Simulation summary

Compound, Case, Method, E_HOMO − E_vac of the slab before reaction [eV], Vacuum-referenced lowest unoccupied eigenvalue of the slab prior to the step [eV], Change in outward dipole moment per cell from the initial surface to the transition state [e Å]
(101)-oriented α-cristobalite SiO2 with 4.9 single surface silanol groups per square nanometer, "etch step (*O)2GeF2 + H2O(g) → (*O)GeF2(OH) + *OH (H2O breaking the Ge-O back bond; once the site has reacted with 1 HF; Ge in place of the reacting Si atom), in-plane cell area of 1.63 nm²", r²SCAN+rVV10, -8.33, -2.11, -0.22